Computed values

r2SCAN meta-GGA predicts that ordered CdSi1.5Ge0.5O5 [P-1] has a mean atomic volume of 10.4 Å³ per atom.